First-principles data

Q: What does LAK on r2SCAN geometries give for an O atom (neighbours Ga at 2.04 Å (which has 5 O), In at 2.09 Å (5 O), In at 2.19 Å (6 O), In at 2.32 Å (4 O); 2.78 Å from the defect) at an O vacancy (charge +1; the missing O was bonded to 1 In, 1 Ga and 1 Zn; nearest metals In at 2.0 Å, Zn at 2.0 Å, Ga at 2.6 Å, Ga at 3.2 Å and In at 3.8 Å) in a-InGaZnO4 (cooling rate 3 K/ps) (remark: not checked against measurements; a learned potential made the glass; it may ionize in a larger cell; this form is never the stable one in HSE06)?
A: The A_iso(¹⁷O) is -57.2 MHz, the ¹⁷O hyperfine tensor eigenvalue closest to zero is -51.4 MHz, the intermediate-magnitude ¹⁷O A-tensor principal component is -51.6 MHz and the ¹⁷O hyperfine coupling A_zz (largest-magnitude principal value) is -68.5 MHz.